First-principles data

dielectric-dependent PBE0 predicts that Si covered by amorphous Y0.9Al0.1O1.5 (remark: a learned potential made the glass; this method failed its lab check) has a calculated Eg,ins of 5.844 eV. r2SCAN+rVV10 with HSE06 band edges predicts that ZnSnSb2 (100) (I-42d) deposited on GaSb (100) (F-43m), fit 2 (remark: not checked against measurements) has a valence band offset Ev(film) − Ev(substrate) of 0.08 eV and a conduction band offset Ec(film) − Ec(substrate) of -0.17 eV. r2SCAN+rVV10 with dielectric-dependent hybrid r2SCAN band edges gives BeTe (110) (F-43m) deposited on CdS (110) (F-43m) (remark: this method missed its lab check) a conduction band offset Ec(film) − Ec(substrate) of 1.51 eV. HSE06+SOC predicts that the In0.375Ga0.625As0.625P0.375/InGaP (In content 56.25%) heterojunction (substrate: In0.5625Ga0.4375P(001)) has a conduction band offset Ec(second layer) − Ec(first layer) of 0.224 eV, a valence band offset Ev(first layer) − Ev(second layer) of 0.364 eV, a calculated band gap of the first layer of 1.228 eV and a calculated band gap of the second layer of 1.816 eV. r2SCAN+rVV10 with HSE06 band edges gives Mo (100) (Im-3m) on a RbLaS2 (10-14) (R-3m) substrate (remark: this method failed a lab check: a barrier's change between two metals on one substrate) an electron Schottky barrier of 0.41 eV and a hole Schottky barrier of 3.02 eV. a dielectric-dependent hybrid+SOC predicts that the KTaO3/K0.5Ag0.5TaO3 heterojunction (substrate: SrTiO3(001)) has a valence band offset Ev(first layer) − Ev(second layer) of -0.465 eV, a calculated band gap of the first layer of 3.854 eV and a calculated band gap of the second layer of 3.496 eV. r2SCAN+rVV10 gives F-43m GaAs(100) on P63/mmc CuAlO2(10-10) a work of separation per unit area of 0.60 J m-2, a minimum atom–atom distance between film and substrate of 2.03 angstrom and an interface dipole of 0.63 eV. r2SCAN+rVV10 gives 2L-InTeI a separation energy per unit area of 0.20 J m-2, a tangential stiffness of 8.9 GPa/nm and a vertical separation Δz from the lower layer's top atom to the upper layer's bottom atom of 2.390 angstrom. r2SCAN with hybrid band edges gives GaN covered by amorphous Zn0.7Ti0.3O1.3 (remark: a learned potential made the glass) a valence-edge offset (barrier for holes) of 0.767 eV. r2SCAN+rVV10 gives Al (110) (Fm-3m) on an AgTcO4 (112) (I41/a) substrate (remark: this method failed a lab check: work of separation) a work of separation per unit area of 3.68 J m-2. r2SCAN+rVV10 gives GeTe (11-20) (R3m) on a BaMg2P2 (10-11) (P-3m1) substrate a work of separation per unit area of 0.63 J m-2, a minimum atom–atom distance between film and substrate of 2.42 angstrom and an interface dipole of 1.28 eV. r2SCAN+rVV10 with HSE06 band edges gives DyH2 (111) (Fm-3m) on a Si3N4 (0001) (P63/m) substrate (remark: this method failed a lab check: a barrier's change between two metals on one substrate; 4f levels left out) an electron Schottky barrier of 4.24 eV and a hole Schottky barrier of 1.55 eV.